Calculated properties

We ran r²SCAN on ordered Hf$_{0.5}$Ti$_{0.5}$Ag in Cmm2, #35 and found that its lattice constant a is 4.731 Å, its b lattice parameter is 4.740 Å, its lattice constant c is 6.454 Å, its volumetric mass density is 10.14 g/cm³, its mean distance to the closest neighbouring atom is 2.828 Å and its Ti–neighbour distance averaged over the 14 closest atoms is 3.057 Å.